1. V7Co6 [R-3m, rhombohedral], (10-11) slab, thickness t = 11.9 Å: r2SCAN+rVV10 work function Φ 4.51 eV
2. MgZrRh [Pnma]: r2SCAN-L (remark: doubtful: it includes the strain energy of another functional's geometry) ΔH_f -0.55 eV per atom
3. SrPd4Bi2, (001) slab, approximately 11 Å thick, indexed in the ordered unit cell, with Sn on the outermost Bi sites: r2SCAN meta-GGA density of states within about 0.2 eV of the Fermi energy 0.527 states/eV per atom
4. Mo4InGeC2 [P-6m2, hexagonal]: HISS density of states within about 0.2 eV of the Fermi energy 0.433 states/eV per atom
5. cubic Laves phase TaCo2, Ru atom occupying a Ta lattice site (Ru_{Ta}), on 1 of 8 sublattice sites: r2SCAN meta-GGA density of states within about 0.4 eV of the Fermi energy 1.165 states/eV per atom, spin polarisation in the vicinity of the Fermi level -17.76 %, total spin moment per cell 24.28 μ_B, largest single-site spin moment (m_max) 1.637 μ_B
6. In2Ga3Al2Sb7 [Imm2], neutral In-on-Al antisite (site 2 of 2), 28-atom cell, from the pure elements: r2SCAN meta-GGA defect formation energy 0.09 eV
7. In2AlN2As [P3m1], neutral H interstitial, 24-atom cell: r2SCAN meta-GGA greatest distance moved by any host atom 0.615 Å
8. ScNi2Sb [P63/mmc, hexagonal], (10-10) slab, thickness t = 10.9 Å: r2SCAN meta-GGA work function Φ 3.49 eV
9. ScSiTe3 [P-31m, trigonal]: r2SCAN+rVV10 m_e* 0.52 mₑ
10. MgZn7O8 [C2, monoclinic]: DD-PBE0 calculated largest energy gap near the Fermi level 3.262 eV, calculated HOMO-LUMO energy gap ΔE_HL 3.262 eV
11. Ta4GaAlC2 [P-6m2, hexagonal], (11-20) slab, thickness t = 4.6 Å: HSE06 hybrid DFT calculated electronic band gap 0.00 eV
12. YAu6Al [C2/m, monoclinic], (010) slab, thickness t = 8.6 Å: DFT (PBEsol) average distance from each atom to its closest neighbor 2.678 Å, film thickness (nucleus to nucleus) 6.874 Å, shortest nearest-neighbor distance 2.529 Å